crystal & system & functional & remark & result \\
\hline
TiSi2(131) surface step SiBrI(ad) → SiI(ad) + Br(ad) (Strukturbericht C54, Si/Ti-terminated, cell edges a < b < c) & - & r2SCAN+rVV10//rev-vdW-DF2 & the same calculation in rev-vdW-DF2 missed its lab check; a bond is so stretched that an adsorbate may be little more than its pieces; further bonds break past the saddle & forward barrier Ea,fwd, referenced to the adsorbed reactant 0.00 eV \\
gaseous MoCl4(NEt2) & name: tetrachloro(diethylamido)molybdenum & binary-encounter-Bethe (BEB) theory on G0W0 levels//ωB97X-D3(BJ) & not checked against measurements & ionization rate constant Kiz for Maxwellian electrons at Te = 2 eV 8.2e-16 m³/s; ionization rate constant Kiz for Maxwellian electrons at Te = 3 eV 6.9e-15 m³/s; ionization rate constant Kiz for Maxwellian electrons at Te = 5 eV 4.6e-14 m³/s; ionization rate constant Kiz for Maxwellian electrons at Te = 10 eV 2.4e-13 m³/s \\
amorphous InZnO_x (In/Zn = 1/5) & Zn atom (bonded to 4 O; 3.15 Å from the defect) at interstitial H (charge -1; as H on metal; nearest metals Zn at 1.6 Å, In at 1.9 Å, Zn at 2.2 Å, Zn at 3.1 Å and In at 3.2 Å) & r2SCAN & such values missed their lab check; a learned potential made the glass; usually not the lowest form at this charge; includes a lasting rearrangement of the glass & ⁶⁷Zn C_Q -11.6 MHz; asymmetry parameter η of the electric field gradient tensor 0.51 \\
cubic Y2O3 & Al–F defect pair (Al_Y–F_O), defect charge +1, C1 point symmetry & RPBE at r2SCAN's lattice & - & mean separation of the defect's aluminum atom from 4 neighbouring oxygen atoms 1.876 angstrom; mean separation of the defect's fluorine atom from 3 neighbouring yttrium atoms 2.291 angstrom \\
Si-H cleavage, Si(GeH3)3-H cluster for SiGe, acid hydrolysis with H3O⁺, aqueous & with 3 extra water molecules treated explicitly, 1 mol L⁻¹ etchant, direct pathway involving no adduct & ωB97M-V/SMD//B3LYP-D4 & this method missed its lab check; probably too high, as the hydronium must stay beside the bond & ΔEel(separated reactants → reactant complex) -29.2 kJ mol⁻¹; electronic energy of the transition state with respect to the isolated reactants, Si-O bond forming while Si-H breaks with transfer of 3 H 85.5 kJ mol⁻¹; ΔEel(separated reactants → product complex) -40.5 kJ mol⁻¹ \\
gas-phase oxidative addition CuCp + SiH2Cl2 → Cu(SiH2Cl)CpCl & - & transition-state theory with Eckart tunneling on CCSD(T)//ωB97X-D3(BJ) & the same calculation in ωB97M-V missed its lab check on rates; overstated, as the saddle lies below the reactants; may be far slower at low pressure; its basis overbinds saddles with such heavy atoms, so the barrier is probably too low & log₁₀ of the rate coefficient in cm³ molecule⁻¹ s⁻¹ at 100 °C in the high-pressure limit -9.5; log₁₀ of the rate coefficient in cm³ molecule⁻¹ s⁻¹ at 200 °C in the high-pressure limit -9.5; log₁₀ of the rate coefficient in cm³ molecule⁻¹ s⁻¹ at 300 °C in the high-pressure limit -9.8; log₁₀ of the rate coefficient in cm³ molecule⁻¹ s⁻¹ at 400 °C in the high-pressure limit -10.3 \\
4H-SiC(11-20), clean before adsorbing 3.7 S nm⁻² & removal of one surface atom as SiS(g), in-plane supercell area: 1.07 nm2 & r2SCAN+rVV10 & not checked against measurements; an upper bound & removal energy at the easiest site found, with any ligands taken from the surface 6.25 eV \\
amorphous InZnO_x (In/Zn = 2/1) & O atom (bonded to 4 In; 2.99 Å from the defect) at an O vacancy (charge +2; the missing O was bonded to 4 In and 1 Zn; nearest metals Zn at 2.3 Å, In at 2.4 Å, In at 2.4 Å, In at 2.5 Å and In at 2.8 Å) & LAK on r2SCAN geometries & such values missed their lab check; a learned potential made the glass; includes a lasting rearrangement of the glass & oxygen-17 quadrupolar coupling C_Q 3.31 MHz \\